Within r2SCAN-D4//ωB97X-D3(BJ), the gas-phase dissociative ionization e⁻ + ZrCpMe3 → ZrMe3⁺ + Cp + 2 e⁻ (remark: not checked against measurements) is found to have a reaction threshold energy from thermochemistry at 0 K of 10.47 eV.

Within r2SCAN, an O atom (bonded to 2 In and 1 Zn; 2.88 Å from the defect) at an O vacancy (charge 0; the missing O was bonded to 2 In and 1 Ga; nearest metals In at 1.7 Å, In at 1.8 Å, Ga at 2.4 Å, Ga at 3.5 Å and In at 3.7 Å) in InGaZnO4 quenched into the amorphous state at 270 K ps⁻¹ (remark: not checked against measurements; a learned potential made the glass; includes a lasting rearrangement of the glass; with the core hole its sign may differ) is found to have an O 1s binding energy shift in the initial-state approximation, relative to the O mean in the pristine film of -0.32 eV and an initial-state ΔBE(O 1s) vs. the same atom without the defect of 0.07 eV.